{"formula": "ZrFeBC", "sg": "P4/nmm", "xc": "MACE-MPA-0 (machine-learned potential)", "remark": "not the ground state", "compression modulus [GPa]": 185}
{"formula": "HfNbO4", "sg": "Pc, No. 7", "xc": "SevenNet-0 (machine-learned potential)", "compression modulus [GPa]": 181}
{"formula": "Y3MnO", "sg": "P4/mbm", "xc": "GGA-PBEsol", "compression modulus [GPa]": 77}
{"formula": "AlGa3NP3", "sg": "Amm2, No. 38", "xc": "SevenNet-0 (machine-learned potential)", "compression modulus [GPa]": 78}